Simulation summary

Task: estimate the PBE result for neutral V_Al in monoclinic In6Al [C2/m] (35 atoms per supercell).
Answer: density of states within about 0.4 eV of the Fermi level 0.466 states/eV per atom

Task: estimate the rev-vdW-DF2 result for P_As in trigonal SrInAl2As [P3m1] (sublattice concentration 1/6).
Answer: density of states within about 0.4 eV of the Fermi level 0.386 states/eV per atom